Formula	Symmetry	System	Theory	Remark	Result
Ga4AlInN6	#65	+0.8% [001] uniaxial strain	r2SCAN meta-GGA	-	energy relative to the unstrained cell 0.460 meV/atom; uniaxial stress, positive in tension 1.861 GPa
ordered Ba0.5Sr0.5Co2P4	#123	+3% (001) biaxial strain	DFT (PBEsol)	doubtful	energy relative to the unstrained cell 19.24 meV/atom
ScAgSe2	#164	+2.25% (10-10) biaxial strain	DFT (PBEsol)	-	energy relative to the unstrained cell 7.086 meV/atom; mean in-plane stress, positive in tension 2.435 GPa
KTlAu2I4	#23	-2.4% (010) biaxial strain	PET-MAD-S 1.6 (machine-learned potential)	-	energy relative to the unstrained cell 2.404 meV/atom; mean in-plane stress, positive in tension -0.408 GPa
InGa3Tl4Se8	P3m1	+1% biaxial strain in the (0001) plane, other dimensions held	optPBE-vdW	-	energy relative to the unstrained cell 1.164 meV/atom; mean in-plane stress, positive in tension 0.673 GPa
ordered Ba2CaSn0.5Ge0.5Te4	#12	sheared by +3% between the [001] and [010] axes	SevenNet-0 (machine-learned potential)	-	energy relative to the unstrained cell 2.993 meV/atom; shear stress 0.855 GPa
MgGeO3	Pbca	-0.75% biaxial strain in the (001) plane	PET-OMAD-S (machine-learned potential)	-	energy relative to the unstrained cell 0.824 meV/atom; mean in-plane stress, positive in tension -1.528 GPa
NaB6C	#38	+2% (001) biaxial strain	r2SCAN meta-GGA	-	energy relative to the unstrained cell 8.974 meV/atom; mean in-plane stress, positive in tension 8.713 GPa
FeCo7	#225	+2% biaxial strain in (001), no Poisson relaxation	CHGNet 0.3.0 (machine-learned potential)	-	energy relative to the unstrained cell 6.697 meV/atom; mean in-plane stress, positive in tension 5.206 GPa
Ti4Mo	I4/m	+1.5% uniaxial strain along [100], other dimensions held	EAM (force field)	-	energy relative to the unstrained cell 2.287 meV/atom; uniaxial stress, positive in tension 2.788 GPa
HfGeSi2O8	#143	+1.6% (0001) biaxial strain	PET-OMAD-S (machine-learned potential)	-	energy relative to the unstrained cell 1.266 meV/atom; mean in-plane stress, positive in tension 0.676 GPa
Mg2V3O8	C2/m	+1.5% biaxial strain in the (001) plane	MACE-MPA-0 (machine-learned potential)	-	energy relative to the unstrained cell 1.729 meV/atom; mean in-plane stress, positive in tension 1.765 GPa
SrAg2SnS3Se	P1	+1.5% uniaxial strain along [010], other dimensions held	optPBE-vdW	doubtful: a control may not isolate what it is meant to, or may not be quite as described	energy relative to the unstrained cell 0.666 meV/atom; uniaxial stress, positive in tension 0.642 GPa
Hf5Mn4Cu	#123	+2.4% [110] uniaxial strain	MACE-MPA-0 (machine-learned potential)	-	energy relative to the unstrained cell 4.932 meV/atom; uniaxial stress, positive in tension 4.091 GPa
ScTaS4	P2/m	+0.8% biaxial strain in the (100) plane	r²SCAN+D3(BJ)	-	energy relative to the unstrained cell 1.411 meV/atom; mean in-plane stress, positive in tension 1.328 GPa
In6AsP5	#157	sheared by +1.5% between the [11-20] and [1-100] axes	PET-MAD-S 1.6 (machine-learned potential)	-	energy relative to the unstrained cell 0.448 meV/atom; shear stress 0.402 GPa
InB3P3As	#8	-1% (001) biaxial strain	PET-OMat-S (machine-learned potential)	-	energy relative to the unstrained cell 1.940 meV/atom; mean in-plane stress, positive in tension -2.048 GPa
Ga3BP2Sb2	#8	sheared by +4.5% between the [100] and [010] axes	SevenNet-l3i5 (machine-learned potential)	-	energy relative to the unstrained cell 4.319 meV/atom; shear stress 1.396 GPa
InSbSSe2	#156	-1% [11-20] uniaxial strain	PET-OMAD-S+D3(BJ) (machine-learned potential)	-	energy relative to the unstrained cell 0.540 meV/atom; uniaxial stress, positive in tension -0.747 GPa
Fe	#225	+1% [111] uniaxial strain	EAM (force field)	-	energy relative to the unstrained cell 0.084 meV/atom; uniaxial stress, positive in tension 0.193 GPa
TiAgGa	#194	+1% (0001) biaxial strain	DFT (PBEsol)	doubtful	energy relative to the unstrained cell 2.384 meV/atom
BC8 Si	-	+3% [110] uniaxial strain	spline MEAM (force field)	-	energy relative to the unstrained cell 8.098 meV/atom; uniaxial stress, positive in tension 4.482 GPa
LaPdIn2Si	#107	sheared by +5.4% between the [001] and [100] axes	PET-OMat-S (machine-learned potential)	-	energy relative to the unstrained cell 8.437 meV/atom; shear stress 2.243 GPa
NaScAs2O7	#5	+2% (001) biaxial strain	r2SCAN meta-GGA	-	energy relative to the unstrained cell 3.896 meV/atom; mean in-plane stress, positive in tension 2.543 GPa